Simulation summary

An O atom (bonded to 1 In and 3 Zn at 2.01 to 2.19 Å) in amorphous InGaZnO4 quenched at 270 K/ps (pristine structure from quench run 5) was studied in LAK on r²SCAN geometries (remark: such values missed their lab check; a learned potential made the glass), where its ¹⁷O NMR quadrupolar coupling parameter C_Q equals -2.13 MHz.